Calculated properties

layered antiperovskite Li7O2Br3 (I4/mmm) by r2SCAN+D4 => heat of formation -1.93 eV per atom
monoclinic AsNS<sub>2</sub>F<sub>6</sub> (No. 12), at a pressure of 0.5 GPa by r2SCAN+D3(BJ) (remark: without LO-TO splitting) => maximum zone-center phonon frequency (no LO-TO splitting) 1555 cm^-1